DFT results

When SiGe2N4 (No. 74) is calculated with DFT-PBEsol (remark: doubtful), the enthalpy of formation is -0.46 eV/atom. We ran rev-vdW-DF2 on MoVS4 (No. 187) and found that its density of states N(E) averaged over approximately E_F ± 0.4 eV is 0.317 states/eV per atom, its spin polarization near the Fermi level is -16.99 % and its largest local magnetic moment (spin contribution) is 0.645 Bohr magnetons.